{"formula": "alpha-quartz SiO2", "sg": "P3_221", "case": "S–S defect pair (S_O–S_O), global-minimum configuration found for each charge state", "xc": "HSE", "remark": "the supercell may bias an open shell's anisotropy; its two charges lie on unlike sites or axes; not checked against measurements", "thermodynamic transition level ε(+1/0) relative to the valence band maximum at a hydrostatic volumetric strain of -1.5% [eV]": 2.233, "thermodynamic transition level ε(+1/0) relative to the valence band maximum at a hydrostatic volumetric strain of +1.5% [eV]": 2.160, "ε(+1/0) − E_VBM at -2% biaxial (001) strain [eV]": 2.265, "ε(+1/0) − E_VBM at +2% biaxial (001) strain [eV]": 2.089, "ε(+1/0) − E_VBM for the lowest-energy orientation under [100] uniaxial stress at -1% strain [eV]": 2.187, "ε(+1/0) − E_VBM for the lowest-energy orientation under [100] uniaxial stress at +1% strain [eV]": 2.150}
{"formula": "4H-SiC", "case": "Cl–Be defect pair (Cl_C–Be_Si), global-minimum configuration found for each charge state", "xc": "HSE", "remark": "its two charges lie on unlike sites or axes; not checked against measurements", "thermodynamic transition level ε(+1/0) relative to the valence band maximum at a hydrostatic volumetric strain of -1.5% [eV]": 2.572, "thermodynamic transition level ε(+1/0) relative to the valence band maximum at a hydrostatic volumetric strain of +1.5% [eV]": 2.514, "ε(+1/0) − E_VBM at -2% biaxial (001) strain [eV]": 2.525, "ε(+1/0) − E_VBM at +2% biaxial (001) strain [eV]": 2.359, "ε(+1/0) − E_VBM for the lowest-energy orientation under [100] uniaxial stress at -1% strain [eV]": 2.477, "ε(+1/0) − E_VBM for the lowest-energy orientation under [100] uniaxial stress at +1% strain [eV]": 2.482}
{"formula": "GaN", "case": "Sn–Mn defect pair (Sn_Ga–Mn_Ga), global-minimum configuration found for each charge state", "xc": "HSE", "remark": "a doubtful electronic state; not checked against measurements", "thermodynamic transition level ε(+1/0) relative to the valence band maximum at a hydrostatic volumetric strain of -1.5% [eV]": 1.293, "thermodynamic transition level ε(+1/0) relative to the valence band maximum at a hydrostatic volumetric strain of +1.5% [eV]": 1.198, "ε(+1/0) − E_VBM at +2% biaxial (001) strain [eV]": 1.170, "ε(+1/0) − E_VBM for the lowest-energy orientation under [100] uniaxial stress at -1% strain [eV]": 1.210, "ε(+1/0) − E_VBM for the lowest-energy orientation under [100] uniaxial stress at +1% strain [eV]": 1.238}
{"formula": "monoclinic HfO2", "sg": "P21/c", "case": "Lu on Hf's site next to Sn on Hf's site, in its lowest form at each charge", "xc": "HSE", "remark": "the supercell may bias an open shell's anisotropy; not checked against measurements", "thermodynamic transition level ε(+1/0) relative to the valence band maximum at a hydrostatic volumetric strain of -1.5% [eV]": 0.288, "thermodynamic transition level ε(+1/0) relative to the valence band maximum at a hydrostatic volumetric strain of +1.5% [eV]": 0.329, "ε(+1/0) − E_VBM at -2% biaxial (001) strain [eV]": 0.356, "ε(+1/0) − E_VBM at +2% biaxial (001) strain [eV]": 0.338, "(+1/0) charge transition level above the VBM at -1% strain under uniaxial stress along [100] [eV]": 0.306, "(+1/0) charge transition level above the VBM at +1% strain under uniaxial stress along [100] [eV]": 0.313}
{"formula": "monoclinic Ga2O3", "case": "Hf–C defect pair (Hf_Ga–C_O), global-minimum configuration found for each charge state", "xc": "HSE", "remark": "the pair may not be bound; its two charges lie on unlike sites or axes; not checked against measurements", "thermodynamic transition level ε(+1/-1) relative to the valence band maximum at a hydrostatic volumetric strain of -1.5% [eV]": 3.269, "thermodynamic transition level ε(+1/-1) relative to the valence band maximum at a hydrostatic volumetric strain of +1.5% [eV]": 3.169, "ε(+1/-1) − E_VBM at -2% biaxial (001) strain [eV]": 3.140, "ε(+1/-1) − E_VBM at +2% biaxial (001) strain [eV]": 3.182, "(+1/-1) charge transition level above the VBM at -1% strain under uniaxial stress along [100] [eV]": 3.187, "(+1/-1) charge transition level above the VBM at +1% strain under uniaxial stress along [100] [eV]": 3.247}